{"compound": "Fe3Co4", "space_group": "R-3m", "method": "DFT (r2SCAN)", "mean Bader atomic volume of iron [Å³]": 11.0, "mean Bader atomic volume of cobalt [Å³]": 11.5}
{"compound": "La6Ir2SeS3", "space_group": "C2/m, #12", "method": "r2SCAN+rVV10", "interband ε_2 at 3 eV": 9.2, "interband ε_2 at 5 eV": 7.9}
{"compound": "Cs2AmO2Cl4", "space_group": "C2/m", "method": "r2SCAN+rVV10", "Am atomic magnetic moment μ(Am) [μ_B]": 2.58, "O atomic magnetic moment μ(O) [μ_B]": -0.17}
{"compound": "AgBiZnF6", "space_group": "P-31c, #163", "method": "DFT (r2SCAN)", "in-plane (ab) hole effective mass [m0]": 22, "c-axis hole effective mass [m0]": 9.6}
{"compound": "Ru2ZrSn", "space_group": "P4/mmm, #123", "method": "DFT (r2SCAN)", "Zr quadrupolar coupling magnitude [MHz]": 9.12, "highest ν_NQR(Zr) [MHz]": 2.74, "principal component of the electric field gradient at the tin site [×10²¹ V/m²]": 9.54, "Sn quadrupolar asymmetry parameter η_Q": 0.00}
{"compound": "Zn3In2S6", "space_group": "P3m1, #156", "method": "r2SCAN+rVV10 shifted to the HSE06 gap", "calculated absorption onset energy minus bandgap [eV]": 0.06, "direct absorption onset at α = 10 μm⁻¹ [eV]": 2.00, "absorption coefficient at 589 nm from direct transitions [per μm]": 9.1, "photovoltaic efficiency limit of a 0.5 μm film from direct optical transitions [%]": 20.3}
{"compound": "Y3Ga3V2O12", "space_group": "C2/c, #15", "method": "r2SCAN+U", "net spin moment [μB per atom]": 0.00}
{"compound": "Y5Ir2Zn", "space_group": "I4/mcm, #140", "method": "DFT (r2SCAN)", "interband ε_2 at 0.5 eV": 64, "interband ε_2 at 0.75 eV": 56, "interband ε_2 at 1 eV": 49, "interband ε_2 at 1.25 eV": 34, "interband ε_2 at 1.5 eV": 27, "interband ε_2 at 2 eV": 18}